formula	symmetry	functional	remark	formation energy per atom [eV atom⁻¹]
Sc2AlSe	R3m, rhombohedral	rSCAN	doubtful: it includes the strain energy of another functional's geometry	-1.0
Na2Nb2Se3O	P3m1	MACE-MPA-0 (machine-learned potential)	-	-1.1
NbW4Si3C8	P3m1, trigonal	HSE06	doubtful: it includes the strain energy of another functional's geometry	0.4
Ca2Ir4ZnPb3	P-4m2	PET-OMAD-S (machine-learned potential)	-	0.0
Y9In3O2	P-3m1, trigonal	SOGGA11	doubtful: it includes the strain energy of another functional's geometry	-1.0
Sr2Nb3O8	C2/m, monoclinic	r2SCAN	-	-3.0
TiTaNiSi5	P4/mmm, tetragonal	TM	doubtful: it includes the strain energy of another functional's geometry	-0.3
In5AlN3P3	P3m1, trigonal	MS-B86bl	doubtful: it includes the strain energy of another functional's geometry	0.0
HfZr2In	P4/mmm, tetragonal	RPA@r²SCAN	-	-0.2
Fe6Co2PtNi	P4mm	HSE06	-	-0.3
Li6AsP	P-6m2	LDA	-	-0.8
CrBrI2	Ama2, orthorhombic	HSE06	not the ground state; doubtful: it includes the strain energy of another functional's geometry	-0.9
strontium pyroborate	Immm, orthorhombic	r2SCAN	-	-3.0
In2Ga5P7	R3m, rhombohedral	PET-OMat-S+D3(BJ) (machine-learned potential)	-	-0.3
LaNi2In	Pmma, orthorhombic	PBEsol	-	-0.4
InGaNSb	Pmmm, orthorhombic	PBEsol	-	0.9
Ti2Co	Fd-3m, cubic	r2SCAN	doubtful: it includes the strain energy of another functional's geometry	-0.2
ordered Ga0.2Al0.8As0.8Sb0.2	I-4m2, tetragonal	PET-OMat-S (machine-learned potential)	-	-0.4
Cd2Zn2TeS3	Cm	HSE06	-	-0.7
Sc4Pd3Zn	P4/mmm, tetragonal	LDA	doubtful: it includes the strain energy of another functional's geometry	-0.8
Sc4TiCd5	P4/mmm, tetragonal	r2SCAN	-	-0.3
Ba3Sb2P	P-62m, hexagonal	PBEsol	-	-1.0
Ti2PdNi3Al2	P3m1, trigonal	RPA@r²SCAN	-	-0.6
TaNi5	F-43m, cubic	RPA@r²SCAN	-	-0.2